Computed values

At the DFT (r2SCAN) level, Ba3Hf3PSb5 in Cm shows a density of states within about 0.4 eV of the Fermi energy of 0.216 states/eV per atom, a Γ-point frequency of the computational cell's topmost phonon branch of 240.5 cm-1 and an enthalpy of mixing ΔH_mix from the R-3m end members BaHfP2 and BaHfSb2 of 17.18 meV/atom.
At the PET-OMat-S (machine-learned potential) level, Al2CS in P-4m2 (remark: without LO-TO splitting) shows a top zone-centre optical mode of 695 cm-1.
At the HSE12+SOC level, HfIn3Nb2Ti6 in Cmmm (-1.2% biaxial strain in the (001) plane) shows a density of states within about 0.4 eV of the Fermi energy of 0.611 states/eV per atom, a strain energy of 2.893 meV/atom and an average in-plane stress (tensile positive) of -2.078 GPa.
At the hybrid DFT (HSE06) level, rock-salt hafnium monocarbide (+2% biaxial strain in the (111) plane) shows a density of states within about 0.2 eV of the Fermi energy of 0.102 states/eV per atom, a strain energy of 16.95 meV/atom and an average in-plane stress (tensile positive) of 10.66 GPa.
According to PBEsol on HSE06 bands+SOC, Sr2NH (strontium nitride hydride) in P-3m1 has an isotropic average of the electron mobility at T = 300 K of 65.22 cm²/(V s), a basal-plane electron mobility at 300 K of 75.07 cm²/(V s) and a c-axis electron mobility at 300 K of 45.51 cm²/(V s).
When Ca3N2 (α, anti-bixbyite, Ia-3) is measured, the band gap is 1.55 eV. At the WC level, Ca3N2 in P63/mmc shows a calculated band-gap energy of 0.66 eV.
According to DFT (r2SCAN), In3SnSr2 in Cm has a dimensionless electron–phonon coupling λel-ph of 0.592 and a mean free path of electrons at 300 K of 4.261 nm.
According to PET-MAD-S 1.6 (machine-learned potential), Ca2Ga2In in Immm (remark: without LO-TO splitting) has a top zone-centre optical mode of 194 cm-1.
According to DFT (LDA), CuGeSr in P-6m2 has an atomic volume of 21.8 Å³/atom.
At the hybrid DFT (HSE06) level, ordered Al2CS0.5Se0.5 in I-4 (+1.8% shear strain between [100] and [001]) shows a calculated band-gap energy of 2.27 eV.
According to r2SCAN+rVV10, ordered TaW0.5Mo0.5P2 in Pmm2 has a density of states within about 0.2 eV of the Fermi energy of 0.371 states/eV per atom.
According to MACE-MPA-0 (machine-learned potential), Co3RuSr8 in Pm-3m (on the lattice of Sr8RuIr3) has a lowest optical-branch frequency at the BZ center (negative for an imaginary mode) of -33.62 cm-1.
At the hybrid DFT (HSE06) level, Ge3InZn in Cm shows a formation energy per atom of 0.23 eV/atom.
According to r2SCAN+D4, HLuSe in P-6m2 has a relative permittivity εr (electronic contribution, averaged over directions) of 8.248 and a mean long-wavelength refractive index of 2.872.
At the MACE-MPA-0 (machine-learned potential) level, MnPtRhTa in I-4m2 shows a Debye temperature ΘD from the average sound velocity of 334.5 K.
According to MACE-MPA-0 (machine-learned potential), NbVW2 in Fm-3m has a longitudinal wave speed cL in a polycrystal of 5.397 km/s, a polycrystalline transverse sound velocity of 2.480 km/s and a Debye temperature ΘD from the average sound velocity of 330.7 K.